Crystal	Space group	Case	Method	Result
ilmenite-type ZnSiO3	R-3	B substituting for Si, 1 in 8	r2SCAN meta-GGA	a 4.744 Å; c 13.80 Å; average distance from the impurity site to the 6 nearest atoms 2.046 Å; change in cell volume per atom 0.005 %
Ge6SSe4Te	P1, no. 1	bismuth dopant on a tellurium site (BiTe), sublattice concentration 1/4	DFT (PBEsol)	a 3.928 Å; cell parameter along the b axis 6.834 Å; c 10.69 Å; average distance from the impurity site to the 6 nearest atoms 2.889 Å; change in cell volume per atom -0.327 %
HfRhCuAl	F-43m, no. 216	niobium dopant on a hafnium site (NbHf), sublattice concentration 1/8	r2SCAN meta-GGA	a 6.216 Å; average distance from the impurity site to the 8 nearest atoms 2.653 Å; change in cell volume per atom -0.487 %
VTe4	-	manganese dopant on a vanadium site (Mn_{V}) in a sheet, sublattice concentration 1/4	r2SCAN meta-GGA	a 6.308 Å; thickness between the outermost atoms 3.447 Å; average distance from the impurity site to the 8 nearest atoms 3.003 Å; relative variation of the area per atom 0.258 %
BaIrNiZn	R3m, no. 160	magnesium dopant on a zinc site (MgZn), sublattice concentration 1/8	r2SCAN meta-GGA	a 4.287 Å; c 16.57 Å; average distance from the impurity site to the 6 nearest atoms 2.590 Å; change in cell volume per atom 0.668 %
RbCu2VS4	Ama2	Te substituting for S (next to 2 Cu and 1 V), 1 in 16	HSE06 hybrid DFT	a 7.598 Å; cell parameter along the b axis 18.69 Å; c 5.479 Å; average distance from the impurity site to the 3 nearest atoms 2.551 Å; change in cell volume per atom 2.123 %
TiTa4	R-3m, no. 166	-	r2SCAN meta-GGA	a 4.667 Å; c 14.20 Å
CrZn6	I4/mmm	Li substituting for Zn (site 1 of 2), 1 in 24	r2SCAN meta-GGA	a 5.336 Å; c 7.556 Å; average distance from the impurity site to the 10 nearest atoms 2.683 Å; change in cell volume per atom 0.619 %
MgCu2SiS4	Pmn21	Pd substituting for Cu, 1 in 8	HSE06 hybrid DFT	a 7.534 Å; cell parameter along the b axis 6.531 Å; c 6.225 Å; average distance from the impurity site to the 4 nearest atoms 2.463 Å; change in cell volume per atom 0.899 %
Cs2MgCrH6	P-3m1, no. 164	-	r2SCAN meta-GGA	a 6.356 Å; c 5.008 Å
CuMn2Sn2	Pmma, no. 51	aluminum dopant on a tin site (AlSn) (6-fold site), doped with 12.5% aluminum	r2SCAN meta-GGA	a 5.372 Å; cell parameter along the b axis 4.294 Å; c 7.568 Å; average distance from the impurity site to the 6 nearest atoms 2.657 Å; change in cell volume per atom -1.659 %
Ga2AlPSb2	P1, no. 1	tin dopant on an antimony site (SnSb) (site 4 of 4), sublattice concentration 1/12	DFT (PBEsol)	a 4.164 Å; cell parameter along the b axis 8.315 Å; c 9.359 Å; average distance from the impurity site to the 4 nearest atoms 2.587 Å; change in cell volume per atom 0.000 %
Hf5Si3	P63/mcm	Gd substituting for Hf (8-fold site), 1 in 20	DFT (PBEsol)	a 7.846 Å; c 5.470 Å; average distance from the impurity site to the 8 nearest atoms 2.816 Å; change in cell volume per atom 1.275 %
Ca4Pd2N	I4/mmm, no. 139	fluorine dopant on a nitrogen site (FN), sublattice concentration 1/5	r2SCAN meta-GGA	a 4.682 Å; c 14.91 Å; average distance from the impurity site to the 6 nearest atoms 2.504 Å; change in cell volume per atom 0.155 %
Sr2Mn3As2O2	C2/m	-	r2SCAN meta-GGA	a 5.831 Å; cell parameter along the b axis 5.831 Å; c 9.973 Å
Ca2AuZn4Si3	P-4m2, no. 115	-	r2SCAN meta-GGA	a 4.102 Å; c 10.75 Å